CsGeI2Br (Pmmm, no. 47), uniaxial strain ∥ [100]: +2% by GW (G0W0@PBE) -> theoretical bandgap 2.45 eV
2H delafossite AgCoO2, ε_biax = +0.75% in the (0001) plane by DFT (r2SCAN) -> strain energy 1.386 meV atom⁻¹, average in-plane normal stress (+ tensile, − compressive) 2.674 GPa
Ag2CuSn (Pmn21, no. 31) by MS2 -> D(E) averaged from about 0.2 eV below to about 0.2 eV above EF 0.269 states/eV per atom
Si2CSn (Pmm2, no. 25), at 10 GPa by DFT-PBE -> D(E) averaged from about 0.2 eV below to about 0.2 eV above EF 0.226 states/eV per atom, avg. Fermi velocity vF 9.064 10⁵ m/s
PdNiGeSi (Pmc21, no. 26), ε_biax = +1% in the (001) plane by DFT-PBE -> first-shell Ni bond distance (max.) 2.466 Å, lattice strain perpendicular to the (001) planes -1.191 %
ZrMoC2 (P4/mmm, no. 123) by DFT (r2SCAN) -> D_calc 7.572 g/cm^3, average nearest-neighbor distance ⟨dNN⟩ 2.245 Å, lattice parameter a 3.212 Å, lattice parameter c 4.491 Å, average nearest-neighbor distance at the 6-coordinate Zr site 2.262 Å
MnB2 (P6/mmm, no. 191) by DFT (r2SCAN) (remark: not the ground state; doubtful; without LO-TO splitting) -> highest optical phonon frequency at Γ 644 cm⁻¹
AgCuCl2 (P3m1, no. 156) by DFT (LDA) -> bulk elastic modulus 55 GPa